Computed values

| Formula | Space group | Case | Functional | Result |
|---|---|---|---|---|
| PtCaGe | Pnma | (1 0 1) surface | r²SCAN | adsorption energy of CO by r2SCAN -1.442 eV |
| Hf2NbAl | Cmcm | - | r²SCAN | adsorption energy of CO by r2SCAN -3.104 eV |
| Ru2W | I41/amd | (1 1 6) surface | r²SCAN | adsorption energy of CO by r2SCAN -2.038 eV |
| Ga3Ru4Ta | I4/mmm | - | r²SCAN | adsorption energy of CO by r2SCAN -2.38 eV |
| Ir5Mg2SiB2 | P4/mbm | (1 1 0) surface | r²SCAN | adsorption energy of CO by r2SCAN -1.594 eV |
| NpAs2 | P4/nmm | (0 0 1) surface | r²SCAN | adsorption energy of CO by r2SCAN -0.80 eV; adsorption energy of C by r2SCAN 3.38 eV; adsorption energy of C less that of CO by r2SCAN 4.18 eV |
| MgRuGa | Cmcm | (010) surface | r²SCAN | adsorption energy of CO by r2SCAN -1.43 eV |
| Ir5Mg3Si2 | P4/mbm | (1 1 0) surface | r²SCAN | adsorption energy of CO by r2SCAN -2.158 eV |
| ZnRhTi | P-3m1 | (11-20) surface | r²SCAN | adsorption energy of CO by r2SCAN -2.26 eV |
| Mg2TiIr5B2 | P4/mbm | (210) surface, slab: large | r²SCAN | adsorption energy of CO by r2SCAN -2.86 eV |
| CsCr5S8 | C2/m | (001) surface | r²SCAN | adsorption energy of CO by r2SCAN -1.01 eV |
| Al3Ir | P63/mmc | (10-10) surface, slab: large | r²SCAN | adsorption energy of CO by r2SCAN -0.40 eV |